Mg<sub>2</sub>Rh<sub>4</sub>InSn [P4/mmm, #123], 119Sn Mössbauer spectrum
functional: r2SCAN
Sn isomer shift relative to CaSnO<sub>3</sub> or SnO<sub>2</sub>: 1.25 mm/s
nuclear quadrupole splitting of Sn: -0.02 mm/s
electric field gradient V<sub>zz</sub> at Sn: 0.28 ×10²¹ V/m²
η<sub>Q</sub>(Sn): 0.00

Sr<sub>2</sub>Zn<sub>3</sub>In<sub>4</sub>Sn [P-4m2, #115], 119Sn Mössbauer spectrum
functional: r2SCAN
Sn isomer shift relative to CaSnO<sub>3</sub> or SnO<sub>2</sub>: 2.14 mm/s
nuclear quadrupole splitting of Sn: 0.75 mm/s
electric field gradient V<sub>zz</sub> at Sn: -9.03 ×10²¹ V/m²
η<sub>Q</sub>(Sn): 0.00